DFT results

With r2SCAN+rVV10, we obtain for IrSb2O5 (Pmmn, no. 59) a formation energy of -1.13 eV per atom.

Calculations on Rb2NiSe3 (P21/m, no. 11) with r2SCAN meta-GGA yield a formation energy of -0.89 eV per atom.

With r2SCAN+U, we obtain for CaYTi2O6 (P21, no. 4) a shear modulus of 80 GPa and a Young's modulus of 210 GPa.

Calculations on Ga2TaO3 (P21/m) with r2SCAN meta-GGA yield a volume of 17.6 Å³ per atom.

Calculations on Y9Sb7O24 (R3, no. 146) with r2SCAN meta-GGA yield a shear modulus of 27 GPa and a Young's modulus of 71 GPa.

Calculations on CoIr (R-3m) with r2SCAN meta-GGA yield a volume of 12.8 Å³ per atom.

Calculations on ZrFeRu2B4 (P-6m2) with r2SCAN meta-GGA yield a bulk modulus of 212 GPa.

Calculations on defect chalcopyrite HgGa2S4 (I-4) with r2SCAN meta-GGA yield a formation energy of -0.67 eV per atom.

Calculations on NbFeCo (Imma) with r2SCAN meta-GGA yield a density of 8.54 g/cm³, a cohesive energy of 5.33 eV/atom and a states at Fermi level of 0.818 per eV per atom.

Calculations on Mg3BeFe8O16 (P63mc, no. 186) with r2SCAN meta-GGA yield a volume of 10.3 Å³ per atom.

Calculations on SrSn2Se5 (P-1, no. 2) with r2SCAN meta-GGA yield a net magnetic moment of 0.00 μB per atom.

Calculations on a (101)-oriented surface of ZrWN2 (Pnma, no. 62) with r2SCAN meta-GGA yield a surface energy of 2.09 J/m².

With r2SCAN+rVV10, we obtain for a (100)-oriented surface of Fr2SrCdAt6 (P21/c, no. 14) an ionization potential of 5.61 eV.

Calculations on Lu2RuB6 (Pbam, no. 55) with PBEsol+DMFT at 600 K with a fixed double counting yield a magnetic ions' share of the states at the poorer edge of the gap by DMFT, taken as 0 if there is no gap or a wide band sets it of 0.00 %.

Calculations on Hf6CrMn3Ga2N2 (Imma, no. 74) with r2SCAN meta-GGA yield a formation energy of -0.81 eV per atom.

Calculations on YIn3O3 (P21/m, no. 11) with r2SCAN meta-GGA yield a formation energy of -1.84 eV per atom.

Calculations on La3Rh2Pt (P63/mmc) with r2SCAN meta-GGA yield a density of 8.90 g/cm³, an energy above competing phases of 7 meV/atom, a cohesive energy of 5.68 eV/atom and a states at Fermi level of 0.69 per eV per atom.

Calculations on TiNb3Se6 (P6322, no. 182) with r2SCAN+rVV10 yield a largest atomic moment of 0.82 μB, a magnetisation of 0.00 T, a size of the spin polarisation at Fermi level of 0.00 % and a lead of parallel spins over the best other order of -61 meV per magnetic atom.

With r2SCAN meta-GGA, we obtain for GaTa3N6 (P4/nmm, no. 129) a calculated least direct gap of 1.35 eV.

With r2SCAN meta-GGA, we obtain for BaGa3SbO5 (P-1, no. 2) a density of 5.77 g/cm³, an energy above competing phases of 85 meV/atom, a cohesive energy of 4.73 eV/atom and a states at Fermi level of 0.03 per eV per atom.

Calculations on Zr3TaW2TcNiC4 (P4mm) with DFT (PBEsol) yield a shear modulus of 146.5 GPa and a Young's modulus of 372 GPa.

With r2SCAN meta-GGA, we obtain for Mn3FeTe6 (P-31c) a density of 6.25 g/cm³, an energy above competing phases of 60 meV/atom, a cohesive energy of 3.13 eV/atom and a states at Fermi level of 0.45 per eV per atom.

Calculations on ZnSnBi2 (I-42d) with r2SCAN+rVV10 yield a formation energy of 0.08 eV per atom.

Calculations on Li2BeGeO4 (C2221) with HSE06 hybrid DFT yield a calculated band gap of 6.38 eV.